| crystal | symmetry | system | theory | remark | result | measured |
|---|---|---|---|---|---|---|
| PtV2P2Br2 | C2/m | +1% uniaxial strain along [100] | PBE | - | density of states N(E) averaged over approximately E$_{F}$ ± 0.2 eV 0.518 states/eV per atom; E$_{strain}$ 0.697 meV/atom; tension-positive uniaxial stress 1.291 GPa | - |
| LiYAgP$_{2}$ | Pmmm, #47 | +2% uniaxial deformation along [010] | optB88-vdW | - | calculated bandgap 0.00 eV | - |
| LuAP | R3c, #161 | (0001) plane strained biaxially by +1.6% | LDA | - | electron band mass 0.39 m0 | - |
| In3GaSe3S | P3m1 | at 2 GPa | PBE+D3(BJ) | - | volume per atom 25.7 A^3/atom | - |
| W$_{2}$Ti$_{2}$Si$_{3}$Ge | Pm, #6 | - | PBEsol | - | density of states N(E) averaged over approximately E$_{F}$ ± 0.2 eV 0.447 states/eV per atom | - |
| Al3B5N8 | Pmm2 | - | HSE06@PBE | - | calculated smallest direct gap 4.826 eV | - |
| Sn2SSe | R-3m | - | PBE | - | K$_{0}$ 51 GPa | - |
| La2GeBr2 | - | sheet, +0.8% biaxial strain in its plane | LDA | - | electron affinity (EA) 4.45 eV | - |
| ZrSn$_{3}$S$_{8}$ | P-3m1, #164 | at the lattice parameters of ZrSn$_{3}$Se$_{8}$ | HSE06 | - | calculated smallest direct gap 1.723 eV | - |
| WSeTe | - | atomically thin sheet | SevenNet-l3i5 (machine-learned potential) | without LO-TO splitting | highest-frequency Γ mode without LO–TO splitting 269 cm^-1 | - |
| LaFe$_{3}$B$_{4}$O$_{12}$ | R32, #155 | (0001) plane strained biaxially by -0.75% | rSCAN | not the ground state; doubtful | electron band mass 8.46 m0 | - |
| La$_{2}$Ag$_{2}$ZnSn | Pc, #7 | - | vdW-DF | - | density of states N(E) averaged over approximately E$_{F}$ ± 0.4 eV 0.717 states/eV per atom | - |
| ZrCu$_{2}$Cd | Fm-3m, #225 | - | PBE | - | length of lattice vector a 6.404 Å; density ρ 8.363 g/cm³; average nearest-neighbor distance 2.773 Å | - |
| cubic SrTiO3 | Pm-3m | - | r2SCAN | - | lowest zone-centre optic mode frequency (negative when imaginary) -84.39 cm^-1; mean electronic dielectric constant ε$_{∞}$ 5.637; static refractive index n(0) averaged over directions 2.374; birefringence Δn (n$_{e}$ − n$_{o}$) 0.000 | electronic permittivity = 5.2 (perovskite), refractive index = 2.49 (average index, visible); SrTiO3 (phase not stated): size of the birefringence = 0.001 (single crystal, 99% 18O-substituted, ferroelectric, approximate low-temperature maximum, zero field, rotating analyzer) |
| HfVS$_{3}$Se | P3m1, #156 | - | rev-vdW-DF2 | - | formation energy -1.19 eV/atom | - |
| LiNbO3-type zinc metastannate | - | under uniaxial strain of +2% in the [11-20] direction, other dimensions fixed | PBE0@PBE | - | calculated bandgap 3.59 eV | unstrained ZnSnO3 (R3c): band gap = 3.4 eV |
| Mn$_{3}$Co$_{3}$N$_{8}$ | R-3m, #166 | - | PBE | doubtful | formation energy 0.14 eV/atom | - |
| PtSSe | - | atomically thin sheet, biaxial strain ε$_{∥}$ = +1.5% | BLYP | - | calculated bandgap 1.41 eV | - |
| HfCr$_{3}$N$_{4}$ | Pm-3m, #221 | - | MACE-MPA-0 (machine-learned potential) | not the ground state | K$_{0}$ 223 GPa | - |
| MoPtTe$_{4}$ | P-6m2, #187 | - | LDA (VWN) | - | density of states N(E) averaged over approximately E$_{F}$ ± 0.2 eV 0.492 states/eV per atom | - |
| MoTiCN | P4/mmm, #123 | - | PET-OMat-S (machine-learned potential) | - | formation energy -0.65 eV/atom | - |
| MgZnSiGeO$_{6}$ | R3, #146 | +0.5% uniaxial deformation along [0001] | rigid-ion Morse (force field) | - | volume per atom 9.5 A^3/atom | - |
| ZrGeO4 | P21212 | - | rigid-ion Morse (force field) | - | lowest zone-centre optic mode frequency (negative when imaginary) 95.89 cm^-1 | - |
| Cu2CdTiSe4 | I-42m | - | r2SCAN | - | formation energy -0.70 eV/atom | - |
| MnTaSe$_{2}$Te$_{2}$ | P-6m2, #187 | - | r2SCAN | not the ground state | calculated bandgap 0.00 eV | - |
| PbAl$_{2}$ZrO$_{6}$ | R32, #155 | - | WC | - | calculated bandgap 2.21 eV | - |
| SrSn2 | P6/mmm | - | PET-MAD-S 1.6 (machine-learned potential) | - | volume per atom 32.7 A^3/atom | - |
| antiperovskite Ca$_{3}$GeN | - | - | PBE | - | formation energy -0.74 eV/atom | - |
| Hf$_{3}$Nb$_{2}$WN$_{6}$ | Cmmm, #65 | - | revTPSS | doubtful: it includes the strain energy of another functional's geometry | formation energy -1.21 eV/atom | - |
| Sn3GeTe4 | R3m | -3.6% uniaxial strain along [11-20] | PBEsol | - | calculated bandgap 0.00 eV | - |
| fcc molybdenum | - | - | r2SCAN+rVV10 | doubtful: the cell is unstable against strain in DFT | C$_{11}$ 92.58 GPa; C$_{12}$ 341.0 GPa; C$_{44}$ -34.64 GPa | - |
| ordered Al$_{0.75}$In$_{0.25}$N | Pm-3m, #221 | external pressure of 6 GPa | HSE06@PBE | - | calculated smallest direct gap 4.958 eV | - |